Simulation summary

the ligand-exchange reaction (cod)Ru(CH2CHCH2)2 + Si2H6 → (cod)RuH(CH2CHCH2) + CH2CHCH2SiH2SiH3 in the gas phase (cod: 1,5-cyclooctadiene) was studied in ωB97X-D3(BJ), where its Ru-H distance (new bond in the first product) equals 1.53 Å, its Ru-H Mayer bond order (new bond in the first product) equals 0.92, its Hirshfeld charge on the Ru in the first product equals 0.35 e, its Si-C distance (new bond in the second product) equals 1.89 Å, its Si-C Mayer bond order (new bond in the second product) equals 1.04 and its Hirshfeld charge on the Si at the reaction site in the second product equals 0.23 e.